DFT results

When antimony on the cadmium site (next to 3 S and 1 Se) in trigonal Cd$_3$Mg$_3$S$_2$Se$_4$ (P3m1) (substituted fraction x = 1/12) is calculated with PBEsol (remark: doubtful: the moment doesn't fit the electron count, so bands are partly filled on this k-mesh), the calculated largest energy gap near the Fermi level is 1.024 eV and the calculated energy gap between occupied and unoccupied states is 0.000 eV.
When the (010) surface of BeZnTe2 (Cm) (8.2 Å film) is calculated with PBEsol, the IP is 5.26 eV.
When indium on the aluminum site (site 3 of 5) in tetragonal titanium trialuminide (TiAl$_3$) (I4/mmm) (4.17% In doping) is calculated with BEEF-vdW, the density of states within about 0.4 eV of the Fermi energy is 0.401 states/eV per atom.
We ran revM11 on monoclinic In$_2$Ga$_3$Al$_3$N$_8$ (indium gallium aluminum nitride) (Cm) and found that its calculated largest energy gap near the Fermi level is 8.379 eV and its calculated energy gap between occupied and unoccupied states is 8.379 eV.
We ran BEEF-vdW on a trigonal Au-In-Sn compound Au$_2$In$_6$Sn(10$\bar{1}$0) slab (P$\bar{3}$m1) (slab thickness = 16.1 Å) (remark: doubtful) and found that its density of states within about 0.2 eV of the Fermi energy is 0.358 states/eV per atom.
We ran PBEsol on trigonal ScAgTe$_2$ (scandium silver telluride) (P$\bar{3}$m1) and found that its formation energy per atom is -0.78 eV atom⁻¹.
We ran r2SCAN on a neutral manganese antisite on the cobalt site in tetragonal Mn-Co-Al compound Mn$_3$Co$_4$Al (I4/mmm) (32-atom simulation cell) and found that its maximum atomic displacement in the host lattice is 0.080 Å.
When lead on the silicon site in L12 trinickel silicide (substituted fraction x = 1/8) is calculated with SG4, the substitution energy is 3.16 eV.
We ran r²SCAN+rVV10 on antimony on the germanium site in monoclinic germylpotassium (KGeH$_3$) (P2$_1$/m) (substituted fraction x = 1/6) (remark: doubtful: it includes the strain energy of another functional's geometry) and found that its substitution energy is 1.70 eV.
When gallium on the cadmium site in orthorhombic Hg$_3$CdSTe$_3$ (Pmm2) (substituted fraction x = 1/4) is calculated with PET-OMat-S (machine-learned potential), the substitution energy is 0.21 eV.
When a (11$\bar{2}$0) slab of rhombohedral YScO$_2$ (yttrium scandium oxide) (R$\bar{3}$m) (slab thickness = 10.6 Å) is calculated with r²SCAN+D3(BJ)-ATM, the workfunction is 2.49 eV.
We ran HISS on a (11$\bar{2}$0) slab of trigonal CsHgInCl$_6$ (cesium mercury indium chloride) (P312) (slab thickness = 6.8 Å) (remark: doubtful: it includes the strain energy of another functional's geometry) and found that its surface formation energy is 0.06 J/m^2.
When a neutral tellurium interstitial in hexagonal Sc$_4$P$_3$Te (P6$_3$/mmc) (48 atoms per supercell, pure elements as reference) is calculated with r2SCAN, the formation energy E$_f$ is 4.84 eV.
When a neutral vacancy on the aluminum sublattice in tetragonal zinc aluminum selenide (ZnAl$_2$Se$_4$) (P$\bar{4}$2m) (56 atoms per supercell, pure elements as reference) is calculated with LDA (remark: doubtful: it includes the strain energy of another functional's geometry), the formation energy E$_f$ is 4.34 eV.
When Co2AlGe2 (P-3m1) is calculated with PET-OMat-S (machine-learned potential), the K$_0$ is 141 GPa.
We ran rMS-RPBEl on a neutral Hf vacancy in HfTaVC2 (R3m) (35-atom cell, from the pure elements) (remark: doubtful: it includes the strain energy of another functional's geometry) and found that its formation energy E$_f$ is 5.12 eV.
We ran LDA on a MoPt2-type Pt$_2$W(0 1 0) slab (slab thickness = 7.9 Å) and found that its density of states within about 0.2 eV of the Fermi energy is 0.952 states/eV per atom.
When sodium on the calcium site (next to 8 In, 3 Pt and 2 Sn) in monoclinic Ca-Pt-In-Sn compound Ca$_2$Pt$_2$In$_3$Sn (Cm) (substituted fraction x = 1/8) is calculated with r2SCAN, the substitution energy is 1.20 eV.
When tetragonal Sc-Ru-Cu compound Sc$_3$Ru$_2$Cu (P4/mmm) is calculated with LDA, the density of states within about 0.2 eV of the Fermi energy is 0.601 states/eV per atom.
When tetragonal Pd-Pt-Ni-Sn compound PdPt$_3$Ni$_4$Sn$_8$ (I4mm) is calculated with PET-OMat-S (machine-learned potential), the highest phonon frequency at q = 0 for the cell used in the calculation is 206.1 cm^-1.
When the (100) surface of AuSn4Sb2 (C2/m) (5.9 Å film) is calculated with MVS, the calculated band-gap energy is 0.00 eV.
When a (001) film of MgV5Ru6 (about 13 Å thick ({110} on the underlying cubic axes), with Fe for the outermost Ru) is calculated with PBEsol (remark: doubtful), the density of states within about 0.2 eV of the Fermi energy is 0.844 states/eV per atom, the spin polarization near the Fermi level is -17.84 % and the largest on-site spin moment is 1.733 μB.
We ran PBEsol on nickel on the silicon site in tetragonal silicon(IV) sulfide (substituted fraction x = 1/8) and found that its total magnetization of the cell is 2 μB and its largest on-site spin moment is 0.765 μB.
We ran HSE06 on the (110) surface of TaNi2Al3 (P4/mmm) (6.1 Å film) (remark: doubtful: it includes the strain energy of another functional's geometry) and found that its surface formation energy is 2.05 J/m^2.